First-principles data

SiH2I(ads) on Si-terminated t-WSi2(112) (F precoverage = 14.5 nm⁻²), 1.24 nm² cell by rev-vdW-DF2 (remark: this method missed its lab check on clean surfaces; the surface itself rearranges; the layer rearranges into a lower form than its reference; the layer has a lower arrangement that the search missed; may include a further rebuilding of the surface) => formation energy taking SiH4(g), HI(g) and H2(g) as reference states -0.56 eV
silicon on the aluminum site near the interface of a-Al2O3 on a-InGaZn4O7, 0.8 Å into the amorphous Al2O3 from interface 1, at a site bonded to 4 O, Fermi level at the VBM of amorphous InGaZn4O7, against Si and fcc Al by DFT-r2SCAN (remark: one site in one model; not checked against measurements) => ΔHf (q = +1) -0.88 eV
interstitial H near the interface of orthorhombic Hf0.5Zr0.5O2(100) on amorphous Al2O3, 5.4 Å into the amorphous Al2O3 from interface 2, bonded to 1 O at charge +1, bonded to 2 Al at charge -1, Fermi level at the VBM of orthorhombic Hf0.5Zr0.5O2, against H2 molecules by DFT-r2SCAN (remark: one site in one model; its depth differs with its charge; not checked against measurements) => ΔHf (q = -1) 4.12 eV
Al(CH3)2 adsorbed on the CH2CHCH2-precovered (3.3 nm⁻²), Al/Co-terminated CoAl(110) surface, 0.91 nm² cell by RPBE//rev-vdW-DF2 (remark: the same calculation in rev-vdW-DF2 missed its lab check on clean surfaces) => formation energy w.r.t. Al(s) + CH4(g) + H2(g) 0.98 eV
H at an interstitial site in amorphous Sn-Zn oxide (Sn:Zn = 1:1 at. ratio), mean over sites, Fermi level at the conduction band minimum, against ½H2 by DFT-HSE06 (remark: a learned potential made the glass; not checked against measurements; some of its traps are shallow in r2SCAN, and may ionise in a larger cell) => charged-state formation energy (q = -1) 0.39 eV
H_i point defect near the interface of a-HfO2 on a-SiO2, 3.4 Å into the amorphous SiO2 from interface 1, bonded to 1 O at charge +1, bonded to 1 Si at charge -1, Fermi level at the VBM of amorphous HfO2, against H2 molecules by DFT-HSE06 (remark: one site in one model; not checked against measurements) => ΔHf (q = +1) -2.52 eV, ΔHf (q = 0) 2.78 eV, ΔHf (q = -1) 4.83 eV
H-occupied O vacancy in amorphous Sn-Zn oxide with Sn:Zn = 1:2, mean over sites, Fermi level at the conduction band minimum, against ½O2 and ½H2 by HISS (remark: a learned potential made the glass; not checked against measurements; some of its traps are shallow in r2SCAN, and may ionise in a larger cell) => charged-state formation energy (q = -1) 4.21 eV
interstitial Cu near the interface of SiO2 on Si0.75Ge0.25(001) strained to Si, 2.3 Å into the Si0.75Ge0.25 from interface 2, bonded to 1 Ge + 5 Si at charge +1, Fermi level at the VBM of Si0.75Ge0.25, against fcc Cu by DFT-HSE06 (remark: one site in one model; a hybrid's energy for a metal is a doubtful reference; not checked against measurements) => ΔHf (q = +1) 0.89 eV
Al(CH3)2 adsorbed on Al-terminated RuAl(100) precovered with 1.9 dmbd per nm², 1.61 nm² cell, dmbd: 2,3-dimethylbutadiene by optB88-vdW//rev-vdW-DF2 (remark: the same calculation in rev-vdW-DF2 missed its lab check on clean surfaces; the program warned about an electronic state) => formation energy w.r.t. Al(s) + CH4(g) + H2(g) 0.51 eV
SiF2CH3 adsorbed on Si/Ti-terminated Ti5Si3(0001) by rev-vdW-DF2 (remark: this method missed its lab check; the program warned about an electronic state) => formation energy with CH4(g), SiH4(g), HF(g) and H2(g) as reference species -4.15 eV
NH2 on the (10-15) surface of ruthenium precovered with 8.9 NH species per nm², 1.35 nm² cell by RPBE//rev-vdW-DF2 (remark: the same calculation in rev-vdW-DF2 missed its lab check on clean surfaces) => energy of formation from NH3(g) and H2(g) -0.06 eV, shift in adsorption energy vs. the clean surface (positive if weaker) 0.77 eV
N_O substitutional defect near the SiO2/GaN interface, polar-face model, 6.0 Å into the amorphous SiO2 from interface 2, the N face, (000-1), of GaN against SiO2, at a site bonded to 2 Si, Fermi level at the VBM of GaN, against N2 molecules and O2 molecules by DFT-r2SCAN (remark: one site in one model; not checked against measurements) => ΔHf (q = +1) 5.19 eV, ΔHf (q = 0) 5.10 eV, ΔHf (q = -1) 7.37 eV
an O vacancy near the interface of nitrided SiO2 on 4H-SiC(11-20), 0.6 Å into the amorphous SiO2 from interface 1, at a site bonded to 2 Si, Fermi level at the VBM of 4H-SiC, against O2 molecules by HISS (remark: one site in one model; the defect moves or rebonds away from this site; not checked against measurements) => ΔHf (q = -2) 15.38 eV
Hf(HN(CH3)2)CpN adsorbed on Hf/N-terminated HfN(100) by optB88-vdW//rev-vdW-DF2 (remark: the same calculation in rev-vdW-DF2 missed its lab check) => formation energy relative to Hf(s), CH4(g), NH3(g) and H2(g) 4.51 eV
c-CH2CH2CHCHCH/Rh(100) by rev-vdW-DF2 (remark: this method missed its lab check) => energy of formation from CH4(g) and H2(g) 3.37 eV
Ir(cyclo[CCHCHCHCH])(cod) adsorbed on Ir(100), cod: 1,5-cyclooctadiene by r²SCAN+rVV10//rev-vdW-DF2 (remark: the same calculation in rev-vdW-DF2 missed its lab check; an adsorbate's ring lies on the surface, and has nearly left its metal) => formation energy w.r.t. Ir(s) + CH4(g) + H2(g) 10.62 eV
SiH3SiH2 adsorbed on Si-terminated CoSi2(111) precovered with 2.7 Me-amd per nm², 1.49 nm² cell, Me-amd: N,N'-dimethylacetamidinate by rev-vdW-DF2 (remark: this method missed its lab check on clean surfaces; the layer rearranges into a higher form than its reference, and a lower one may exist; the layer has a lower arrangement that the search missed) => energy of formation from SiH4(g) and H2(g) -0.60 eV
molecular N2 trapped interstitially in an amorphous In/Ga/Zn oxide, In:Ga:Zn = 1:1:4, at a site beside a void where it rests at charge 0 as an N2 molecule, with N bonded to no metal, and N bonded to Zn at 2.46 Å, Fermi level at the conduction band minimum, against N2 gas by DFT-r2SCAN (remark: a learned potential made the glass; not checked against measurements; without dispersion; one site in one model; includes a lasting rearrangement of the glass) => charged-state formation energy (q = 0) 1.05 eV
NiCp adsorbed on Si-terminated NiSi2(111) precovered with 15.6 Si per nm², 1.15 nm² cell by RPBE//rev-vdW-DF2 (remark: the same calculation in rev-vdW-DF2 missed its lab check on clean surfaces) => formation energy w.r.t. Ni(s) + CH4(g) + H2(g) 6.35 eV, shift in adsorption energy vs. the clean surface (positive if weaker) 0.40 eV
Hf on Si's site near the interface of HfO2 on Si(001), 0.4 Å into the amorphous HfO2 from interface 2, the lower (001) face of Si against HfO2, at a site bonded to 2 O + 2 Si, Fermi level at the VBM of Si, against hcp Hf and Si by HISS (remark: one site in one model; includes a wider rearrangement of the stack; not converged with the cell's size; a hybrid's energy for a metal is a doubtful reference; not checked against measurements) => ΔHf (q = +2) -0.91 eV
near-interfacial V_O in an amorphous La2O3/SiO2 bilayer, both layers amorphous, 4.4 Å into the amorphous SiO2 from interface 1, at a site bonded to 2 Si, Fermi level at the VBM of amorphous La2O3, against O2 molecules by DFT-HSE06 (remark: one site in one model; includes a wider rearrangement of the stack; not converged with the cell's size; an unsure charge correction; not checked against measurements) => ΔHf (q = +2) 0.91 eV, ΔHf (q = +1) 3.01 eV
TaH3(NH3)Cp2 adsorbed on N-terminated ε-TaN(10-11) by RPBE//rev-vdW-DF2 (remark: the same calculation in rev-vdW-DF2 missed its lab check; an adsorbate's ring lies on the surface, and has nearly left its metal; some starts fell apart, so it may be short-lived) => formation energy relative to Ta(s), CH4(g), NH3(g) and H2(g) 11.44 eV
TaF on the Al-terminated (110) surface of Al3Ta precovered with 9.3 C/nm², 1.4 nm² cell by RPBE//rev-vdW-DF2 (remark: the same calculation in rev-vdW-DF2 missed its lab check on clean surfaces; the surface itself rearranges; the layer rearranges into a lower form than its reference; an adsorbed state may be short-lived; the layer has a lower arrangement that the search missed; the search may have missed a lower arrangement of the layer; may include a further rebuilding of the surface) => formation energy w.r.t. Ta(s) + HF(g) + H2(g) -2.44 eV, shift in adsorption energy vs. the clean surface (positive if weaker) -2.19 eV
interstitial H near the interfaces of the Si(001)/SiO2/ZrO2 stack, 0.7 Å into the amorphous SiO2 from interface 2, the first interface of SiO2 with ZrO2, bonded to 1 O at charge +1, bonded to 1 Si at charge -1, Fermi level at the VBM of Si, against H2 molecules by DFT-HSE06 (remark: one site in one model; not checked against measurements) => ΔHf (q = +1) -0.50 eV
molecular O2 trapped interstitially in an amorphous In/Ga/Zn oxide, In:Ga:Zn = 2:1:3, at a site beside a void where it rests at charge 0 as a triplet O2 molecule, with O bonded to Zn at 2.36 Å, Zn at 2.43 Å, and O bonded to Zn at 2.20 Å, Fermi level at the conduction band minimum, against O2 gas by DFT-HSE06 (remark: a learned potential made the glass; not checked against measurements, and a related check on crystals missed; without dispersion; one site in one model; includes a lasting rearrangement of the glass) => charged-state formation energy (q = -2) 0.37 eV
interstitial H near the interface of HfO2 on GaAs(110), 1.7 Å into the amorphous HfO2 from interface 2, the lower (110) face of GaAs against HfO2, bonded to 1 O at charge +1, bonded to 1 Ga + 1 Hf at charge -1, Fermi level at the VBM of GaAs, against H2 molecules by DFT-HSE06 (remark: one site in one model; its depth differs with its charge; not checked against measurements) => ΔHf (q = -1) 1.19 eV
SiH2I adsorbed on Co/Si-terminated CoSi(100) precovered with 0.6 iPr-dad per nm², 1.56 nm² cell, iPr-dad: 1,4-diisopropyl-1,4-diazabutadiene by rev-vdW-DF2 (remark: this method missed its lab check on clean surfaces) => formation energy taking SiH4(g), HI(g) and H2(g) as reference states -2.88 eV
In vacancy in the interfacial region between Al2O3 and the As-terminated In0.5Ga0.5As(001) substrate, 8.4 Å into the In0.5Ga0.5As from interface 2, the lower As-terminated (001) face of In0.5Ga0.5As against Al2O3, at a site bonded to 4 As, Fermi level at the VBM of In0.5Ga0.5As, against tetragonal In by DFT-r2SCAN (remark: one site in one model; a broken-symmetry spin state; not checked against measurements) => ΔHf (q = -1) 3.41 eV
Ni(CH3NC(CH3)NCH2)(Me-amd) adsorbed on Al-terminated NiAl(100), Me-amd: N,N'-dimethylacetamidinate by r²SCAN+rVV10//rev-vdW-DF2 (remark: the same calculation in rev-vdW-DF2 missed its lab check; some starts fell apart, so it may be short-lived) => formation energy relative to Ni(s), CH4(g), NH3(g) and H2(g) 5.03 eV
H atom adsorbed on Mo(321) at a Cl precoverage of 7.2 nm⁻², 1.11 nm² cell by r²SCAN+rVV10//rev-vdW-DF2 (remark: the same calculation in rev-vdW-DF2 missed its lab check on clean surfaces) => formation energy referenced to gas-phase H2 -0.73 eV, shift in adsorption energy vs. the clean surface (positive if weaker) 0.17 eV
O vacancy near the interface of a SiO2 layer on the polar faces of Al0.25Ga0.75N, 4.4 Å into the amorphous SiO2 from interface 1, the metal face, (0001), of Al0.25Ga0.75N against SiO2, at a site bonded to 2 Si, Fermi level at the VBM of Al0.25Ga0.75N, against O2 molecules by DFT-r2SCAN (remark: one site in one model; not checked against measurements) => ΔHf (q = 0) 5.56 eV
cyclo[C(CH3)CHCCHCH] adsorbed on Al-terminated D0₂₃-ZrAl3(110) by r²SCAN+rVV10//rev-vdW-DF2 (remark: the same calculation in rev-vdW-DF2 missed its lab check) => energy of formation from CH4(g) and H2(g) 6.73 eV